First-principles data

With scalar-relativistic r2SCAN, we obtain for a two-atom system of uncharged Hf and Pb in free space (lowest-energy electronic solution found, classical scattering integral over the repulsive part of the pair potential, energy as E_CM) (remark: not checked against measurements) a momentum transfer cross-section σ_mt at a collision energy of 100 eV of 5.94 Å², a momentum transfer cross-section σ_mt at a collision energy of 300 eV of 3.86 Å², a momentum transfer cross-section σ_mt at a collision energy of 1000 eV of 2.26 Å² and a momentum transfer cross-section σ_mt at a collision energy of 3000 eV of 1.32 Å². Calculations on tetragonal (P42/nmc) HfO2 with Y on 12.5% of the cation sites and compensating vacancies on 3.12% of the O sites (clamped to the polar phase's (111) plane at +2% biaxial strain, in its own lowest orientation, one quasi-random Hf28Y4O62 cell) with LDA (remark: not checked against measurements; the tetragonal cell is distorted, and is tetragonal only on average) yield a tr(ε_∞)/3 of 5.02. Calculations on 2H-WSe2 (P63/mmc) doped on the Se site to N/(N + Se) = 6.25% (2.0×10²¹ cm⁻³) (layered bulk, periodic dopants (q = 0), undoped r2SCAN+rVV10 cell, w/o SOC) with HSE06 on r2SCAN+rVV10 geometries (remark: not checked against measurements; its carriers are neither clearly free nor bound) yield an energy shift on doping of the lowest component of the split conduction band minimum of 0.103 eV, a fraction of conduction-band-edge spectral weight in the lowest of the split levels of 43 %, a change in energy on doping of the second-lowest level arising from the conduction band edge splitting of 0.298 eV, an unfolding weight of the second CBM sublevel in order of increasing energy of 20 %, a shift of the third-lowest component of the split CBM relative to the undoped CBM of 0.414 eV and a spectral weight of the third-lowest level into which the conduction band edge splits of 15 %. With LC-ωPBE-D3(BJ)/SMD//B3LYP-D4 with no outer waters and a literature proton hydration energy, we obtain for the aqueous half-reaction [Sn(C2O4)(OH)2(H2O)2] + 2 e⁻ ⇌ [Sn(C2O4)(OH)2]²⁻ + 2 H2O (ligand, in any protonation state: oxalate) (remark: the same calculation in ωB97M-V/SMD missed its lab check; the method's mean absolute error on like measurements is 0.44 V) a standard electrode potential relative to the standard hydrogen electrode (SHE) of -0.28 V. With r2SCAN+rVV10, we obtain for a surface O atom (bonded to 2 Zr, and to Si of the adsorbate; 0.2 Å above the adsorbate-free surface's top heavy atom) beside reacted SiCl4 (split into Cl3Si (on O and Zr) and Cl (on Zr)) on bare monoclinic ZrO2(-111) (coverage 0.75 per nm²) (remark: other products may be lower) a shortest O–Zr bond length of 2.22 Å, an O-Zr bond length (max) of 2.30 Å and a length of the O-Si bond to the adsorbed species of 1.59 Å. With DD-RSH-CAM, we obtain for a C-for-La substitution in A-La2O3 a r_min(C–O), charge state q = +1 of 1.28 Å, an off-center distance of the C dopant, charge state +1 of 0.84 Å, a r_min(C–O), charge state q = -1 of 1.27 Å and an off-center distance of the C dopant, charge state -1 of 1.73 Å. With r2SCAN with spin–orbit coupling, we obtain for Zr3Cu4Si4 (zirconium copper silicide) in Immm (r2SCAN-optimized geometry with lattice parameters a < b < c) an areal ballistic conductance for transport normal to the (111) plane of 0.394 ×10¹⁵ S/m². With transition-state theory on ωB97M-V//r2SCAN+rVV10, we obtain for the reaction O-H* + SnCl4 → O-SnCl3* + HCl on a-HfO2 slab with 6.7 surface OH per nm² (1.19 nm² surface unit cell, gas-phase pressure of 10 Pa) (remark: r2SCAN+rVV10 missed its lab check on sticking probabilities; a lower path may exist; one patch of a glass that a learned potential made; the saddle may be that of another motion) a k_B T² d ln k/dT for the reaction from the adsorbed state at 250 °C of 1.48 eV, a log10 of the rate constant from the adsorbed state in s⁻¹ at 250 °C of -0.5, a log10 of the reverse rate constant in s⁻¹ at 250 °C of 12.7 and a decadic logarithm of the reaction probability per incident molecule at 250 °C of 0.0. With PBEsol, we obtain for a missing Si atom in ZrSi (zirconium silicide) in Cmcm (remark: the same calculation in r2SCAN missed its lab check on diffusion in compounds) an energy barrier for migration in the a direction, E_m of 3.90 eV, an E_a for diffusion ∥ a, including the formation energy, stoichiometric material at 300 °C of 6.34 eV, an E_m along c of 0.72 eV and a c-axis diffusion activation energy Q, E_f + E_m, stoichiometric composition at 300 °C of 3.16 eV. With r2SCAN on r2SCAN+rVV10 geometries, we obtain for a C atom (bonded to 3 H and S) of intact adsorbed MeSH on uncovered (0001) face of ruthenium (θ = 0.99 nm⁻²) (remark: at best metastable, as a reacted form is lower) an atoms-in-molecules (AIM) charge on C in the ground state of -0.10 e, a Bader atomic charge q(C) in the core-hole final state, hole charge counted of -1.12 e and a Bader electrons gained by the adsorbate upon core-hole creation (overestimates the charge transfer) of 0.67. With r2SCAN-D4//ωB97X-D3(BJ), we obtain for the gas-phase electron-impact dissociative ionization Si(GeH3)Cl3 + e⁻ → Cl⁺ + Si(GeH3)Cl2 + 2e⁻ (remark: not checked against measurements) a reaction threshold energy from thermochemistry at 0 K of 17.51 eV. With HSE06, we obtain for an O interstitial complexed with an O interstitial in α-quartz SiO2 in P3221 (charge 0, spin 1, about C1 symmetry, nucleus: O with 2 Si at 1.61 to 1.62 Å, 2.41 Å from the atom with the most spin) a principal component of A(¹⁷O) with the smallest absolute value of -1.61 MHz, an intermediate-magnitude principal value of the ¹⁷O hyperfine tensor of -2.13 MHz, a principal component of A(¹⁷O) with the largest absolute value of -5.65 MHz and a core spin-polarisation contribution to A_iso(¹⁷O) of 0.80 MHz. Calculations on a coherent epitaxial Cu film on Os(0001) with r2SCAN+rVV10 (remark: this method missed its lab check on wetting) yield an incremental formation energy per atom of layer 1 vs. unstrained bulk metal (negative values indicate wetting) of -0.23 eV, an energy per atom to add ML 2, referenced to strain-free bulk metal of 0.04 eV, an energy per atom to add ML 3, referenced to strain-free bulk metal of 0.09 eV, an areal energy cost of depositing the first monolayer from the bulk metal (negative if favorable) of -0.57 J m⁻², an E_b(1 ML) = (E_slab + N E_atom − E_ML/slab)/N of 4.37 eV and an energy per atom for the first ML to go subsurface, under the outermost substrate layer of 1.11 eV. With LAK with a full core hole on r2SCAN geometries, we obtain for an O atom (neighbours In at 2.09 Å (which has 5 O), In at 2.09 Å (6 O), In at 2.11 Å (5 O)) in In2O3 in the amorphous state (non-defective cell, melt-quench realization 1, spectrum broadened by 1 eV, photon energies calibrated using the experimental ZnO peak) (remark: such values missed their lab check; a learned potential made the glass) an O K-edge XANES onset energy at σ = 0.25 Mb of 530.98 eV, a center of gravity of the O K-edge absorption from 528 to 548 eV of 538.20 eV, an energy position of peak 1 of 2 in the O K-edge X-ray absorption near-edge structure of 533.2 eV and a position of the 2nd of 2 oxygen K-edge absorption peaks of 537.8 eV. With CCSD(T)//ωB97X-D3(BJ), we obtain for the gas-phase dissociative ionization e⁻ + LaCl2(NMe2) → LaCl(NMe2) + Cl⁺ + 2 e⁻ (remark: not checked against measurements) a reaction threshold energy from thermochemistry at 0 K of 18.21 eV. With ωB97M-V/SMD//B3LYP-D4 with no outer waters, we obtain for the aqueous species CrO2(O2)(OH)⁻ (roughly trigonal bipyramidal, singlet, ligand bound by 2 O; ligand, in any protonation state: peroxide) an energy of the highest occupied molecular orbital of -9.534 eV, an ε_LUMO (orbital may be diffuse) of -0.587 eV, a solvation free energy (continuum model) of -247.6 kJ mol⁻¹ and a dipole moment in the center-of-mass frame of 1.77 D. With PBEsol ΔSCF on HSE06 geometries, we obtain for a Si atom (bonded to 3 O at 1.62 to 1.67 Å and 1 Si at 2.39 Å; 1.3 Å from the defect's centre; 2.5 Å into the amorphous SiO2 from the Si/SiO2 interface at the channel's lower face) at an O vacancy (charge 0; 2.2 Å into the amorphous SiO2 from the Si/SiO2 interface at the channel's lower face) in a stack of HfO2/SiO2 on Si(001) (remark: atoms' shifts narrowly missed their lab check; one small model of the interface; the frozen core made Si's shifts 12% too large in test molecules; includes this model's interface dipole) a Si 2p XPS chemical shift from the mean binding energy inside the defect-free silicon of 2.25 eV, a silicon 2p chemical shift excluding final-state screening, referred to the average photoemission line inside the Si without the defect of 0.79 eV and a final-state component of the Si 2p CLS (vs. defect-free Si interior average) of 1.46 eV. Calculations on one added water molecule (whole or as two hydroxyls) in amorphous In-Ga-Zn oxide (In:Ga:Zn = 3:1:2) (at a site beside a void where it rests at charge 0 as two hydroxyls, with O bonded to Ga at 2.10 Å, In at 2.31 Å, In at 2.42 Å, and O bonded to Ga at 1.93 Å, In at 2.12 Å, Zn at 2.40 Å) with HSE06 (relaxed in HSE06) (remark: a learned potential made the glass; not checked against measurements, and a related check on crystals missed; one site in one model; includes a lasting rearrangement of the glass) yield an energy change on splitting the molecule into two hydroxyl groups of -0.82 eV. Calculations on Hf-substituted perovskite CaTiO3 (2 Hf on Ti sites per 8 formula units) (constant-strain, single-domain values at 0 K for one stress-free quasirandom P21 structure, pseudocubic axes ordered a ≤ b ≤ c) with r2SCAN+rVV10 with PBEsol's Born charges and ε∞ (remark: this method missed its lab check; r2SCAN+rVV10 overestimates undoped CaTiO3's permittivity) yield a large-signal permittivity along a over ±1 MV/cm of 124, an induced polarization along the a axis at E = 1 MV/cm of 10.85 μC/cm² and a stored energy density ∫E dP from 0 to 1 MV/cm along a of 3.52 J/cm³. Calculations on the reaction Si-O + HF → Si-F + H-O of one molecule with one Si-O bond in amorphous silicon oxycarbide with 9% C and no H (modelled as Si42C10O64) (at one 1.63 Å bond picked as typical, with the attacked Si bonded to 4 O, and the leaving O to 2 Si at an angle of 134° to the bond) with PBE0-D3(BJ) on r2SCAN+rVV10 geometries (remark: the glass is a bond-switching model) yield a calculated band gap at Γ of the host cell before the molecule is added of 7.16 eV and a calculated zone-center band gap of the supercell with the intact molecule next to the reaction site of 7.17 eV. With PBE0-D3(BJ)//ωB97X-D3(BJ), we obtain for the gas-phase dissociative electron attachment e⁻ + NiCl → Ni + Cl⁻ (remark: not checked against measurements; the double hybrid and the other functionals disagree) a reaction threshold energy from thermochemistry at 0 K of 0.23 eV. Calculations on the Ti-Cl pair (Ti on Cu's site and Cl on Cu's site) in Cu in Fm-3m (108-site supercell, 4.00 Å apart, on lattice sites 3.57 Å apart, sharing no host neighbours) with r²SCAN yield an excess relaxation volume of the pair over the two separated defects combined of 0.8 Å³, a largest displacement among the host lattice atoms of 0.13 Å, a QTAIM atomic charge q(Ti) of 1.38 e, a shortest titanium-copper distance of 2.56 Å, a Ti off-site displacement of 0.04 Å and a QTAIM atomic charge q(Cl) of -0.60 e. With HSE06, we obtain for a C dangling bond (backed by three Si, a C adatom over a second-layer C) near the interface of SiO2 on the polar faces of 4H-SiC (model 2) (0.4 Å deep in amorphous SiO2 measured from interface 1, SiO2 on the (0001) Si face of 4H-SiC) (remark: one site in one model; this method missed its lab check; includes rebonding) an E_vert(0 → +1) − E_V in 4H-SiC of 0.71 eV, an ionic relaxation energy in charge state +1 after a vertical transition from charge state 0 of 1.82 eV and a total mass-weighted displacement, +1/0 of 2.2 amu^½ Å. Calculations on an O atom (bonded to 1 In, 1 Ga and 2 Zn; 3.34 Å from the defect) at interstitial H (charge +1; as a hydroxyl; nearest metals Ga at 2.4 Å, Zn at 2.5 Å, Zn at 2.6 Å, Zn at 2.8 Å and Ga at 2.9 Å) in amorphous indium gallium zinc oxide with an atomic ratio of In:Ga:Zn = 1:1:2 with LAK on r2SCAN geometries (remark: such values missed their lab check; a learned potential made the glass) yield a ¹⁷O quadrupolar coupling constant C_Q of 2.95 MHz.